Calculated properties

r²SCAN gives a neutral vacant Mg site (Va(Mg)) (site 3 of 3) in CaMg5Se6 [C2/m] (36-atom cell, from the pure elements) a formation energy of 5.03 eV. r2SCAN+rVV10 gives ZrMo3S7Te [P3m1] a density of states within about 0.4 eV of the Fermi level of 0.170 states/eV per atom. HSE06 gives SnSTe [R3m] a density of states within about 0.4 eV of the Fermi level of 0.151 states/eV per atom. LDA predicts that FeNiGa6 [Pmn21] (remark: doubtful: it includes the strain energy of another functional's geometry) has a formation energy of -0.29 eV per atom. PBEsol predicts that In substituting for Si in MnFeSi2 [Fm-3m] (1 in 16) has a density of states within about 0.4 eV of the Fermi level of 0.790 states/eV per atom and a spin polarisation near the Fermi level of -11.98 %. HSE06 predicts that the (101) VCo3Ga2 surface [P4/mmm] (10.4 Å film) has a density of states within about 0.2 eV of the Fermi level of 0.295 states/eV per atom. PBEsol gives a S atom occupying a Se lattice site (S(Se)) (site 1 of 3) in a sheet of W2Se3Te (16.7% S) (remark: doubtful) an ionization energy of 5.11 eV. LDA gives the (010) SrCF surface [C2/m] (6.1 Å film) an ionization energy of 4.21 eV. HSE03 predicts that an Ag atom occupying a Pd lattice site (Ag(Pd)) in Sc5Pd4Si6 [Immm] (12.5% Ag) (remark: doubtful: the average over energy may be far from the value at the Fermi level itself, and can even change the other way) has a density of states within about 0.4 eV of the Fermi level of 0.244 states/eV per atom. r2SCAN+D3(BJ) predicts that a sheet of In2Po5 [C2/m] (1 layer) has a hole mass (harmonic mean over directions) of 0.987 m_e. PBEsol predicts that an In atom occupying a Ga lattice site (In(Ga)) in L12 Fe3Ga (1 in 8) has a density of states within about 0.4 eV of the Fermi level of 0.672 states/eV per atom, a spin polarisation near the Fermi level of -19.33 %, a net spin moment of the cell of 55.1 μB and a largest spin moment on one atom of 2.366 μB. r²SCAN gives the (100) Ni7GaAs2 surface [I4/mmm] (7.2 Å film) (remark: doubtful: the cells may differ in a second way, such as a distortion that only some of them made, so their differences needn't come from the stated change) a density of states within about 0.2 eV of the Fermi level of 0.859 states/eV per atom.